Computed values

crystal, space group, functional, remark, lowest plasmon resonance energy (max-conductivity or avg. polarization) [eV]
TiS, P6₃/mmc, "r2SCAN+rVV10, for the best-conducting or the mean polarisation", above a zero of ε1 at 3.55 eV that is too damped to count, 21.60